Simulation summary

formula & space group & system & method & remark & result \\
\hline
SiC & F-43m & recoiling C atom, bonded to 4 Si, 184-atom cell at 0 K, kicked along [0.75 0.4 1], 54° from pointing at a bonded neighbour, on a line that passes 1.0 Å from the C atom 2.9 Å ahead, one trajectory after a recoil of 27.1 eV & r²SCAN molecular dynamics & - & number of surviving C vacancies 1; number of surviving Si vacancies 0.00; final count of defect atoms (interstitials + shifted atoms + antisites) 2; number of atoms that replaced another atom of the same element 0.00; distance between the initial and final positions of the primary knock-on atom (PKA) 5.6 Å \\
TiAl$_3$ (titanium trialuminide) & No. 139 & solute Cu atoms, chemical-potential range limited by precipitation of the pure elements or by vacancies forming spontaneously, without other compounds as competing phases & PBEsol on r²SCAN geometries & the same calculation in r2SCAN missed its lab check; this route is in doubt & equilibrium activation energy for diffusion by the Al vacancy mechanism, relative to its most stable site (Ti-rich limit) 3.11 eV; equilibrium E$_a$ for Al-vacancy-assisted diffusion from the ground-state site, Al-rich 3.98 eV \\